{"compound": "GaB₅N₃P₃", "space_group": "No. 156", "system": "at 3 GPa", "method": "GFN1-xTB (tight binding)", "volume per atom [Å3/atom]": 9.9}
{"compound": "strontium aluminum tantalate (Sr₂AlTaO₆)", "space_group": "No. 123", "method": "MACE-MPA-0 (machine-learned potential)", "volume per atom [Å3/atom]": 12.4}
{"compound": "Bi₂TiAlO₆", "space_group": "No. 123", "method": "DFT (PBEsol)", "volume per atom [Å3/atom]": 11.4}
{"compound": "Al₃Ga₄As₇", "space_group": "No. 160", "method": "GFN1-xTB (tight binding)", "volume per atom [Å3/atom]": 23.0}